Calculated properties

monoclinic HfO2 (space group P21/c), Sn on Hf's site next to interstitial Cu, charge 0, spin 1/2, about C1 symmetry by HSE06 (remark: this charge is never the stable one) -> spin population summed over all Cu atoms 0.09 electrons, spin population summed over all Hf atoms 0.06 electrons, spin population summed over all O atoms 0.50 electrons, spin population summed over all Sn atoms 0.35 electrons
cubic Y2O3 (space group Ia-3), Cu on Y's site, charge 0, spin 1, on the Y site with 6 O at a mean 2.28 Å, about S6 symmetry by HSE06 -> spin population summed over all Cu atoms 0.98 electrons, spin population summed over all O atoms 1.01 electrons, spin population summed over all Y atoms 0.01 electrons
wurtzite ZnO (space group P63mc), Cu on Zn's site next to N on O's site, charge -1, spin 1/2, about C3v symmetry by PBEsol on HSE06 geometries -> spin population summed over all Cu atoms 0.52 electrons, spin population summed over all N atoms 0.26 electrons, spin population summed over all O atoms 0.16 electrons, spin population summed over all Zn atoms 0.06 electrons